Computed values

crystal, space group, system, theory, remark, result
Sn3GeSi2, P3m1, -, DFT-PBEsol, -, formation energy 0.10 eV per atom
ZrTa2TiSi4, Pmmm, 4.5 GPa, DFT-PBEsol, -, volume 15.2 Å³ per atom
HFeS2, Cmcm, -, DFT-PBE, doubtful, density of states within about 0.2 eV of the Fermi level 0.734 states/eV per atom
K2Zn3P2Br2, Ima2, -, PBE0@PBE, -, calculated smallest direct gap 3.793 eV
TiMn2 Laves phase, -, (0001) plane strained biaxially by -1.2%, DFT-PBE, -, "density of states within about 0.4 eV of the Fermi level 1.238 states/eV per atom; spin polarisation near the Fermi level 7.90 %; largest spin moment on one atom 0.762 μB; energy relative to the unstrained cell 3.998 meV/atom; mean in-plane stress, positive in tension -4.280 GPa"
GdV2Ge2, I4/mmm, -, DFT-PBE, -, volume 17.8 Å³ per atom
WMo3S2Se6, P3m1, -, rVV10, -, formation energy -0.65 eV per atom
InGaS2, -, 2D form, DFT (r2SCAN), -, calculated smallest direct gap 2.454 eV
FeCrAsO5, C2/c, -, PBE+U, -, volume 12.3 Å³ per atom
CoNi3Ge2Si2, Pm, +0.75% biaxial strain in the (001) plane, DFT-PBEsol, -, longest distance from Ni to its first shell of neighbours 2.883 Å; strain normal to the (001) plane -0.739 %
YScO3, Pm-3m, -, hybrid DFT (HSE06), -, calculated smallest direct gap 3.874 eV
AlBN2, C2/m, -, rev-vdW-DF2, -, lattice constant a 26.23 Å; lattice constant b 2.755 Å; lattice constant c 5.013 Å; density 2.443 g/cm³; mean distance to the nearest neighbour 1.540 Å; β of the conventional cell 98.89 °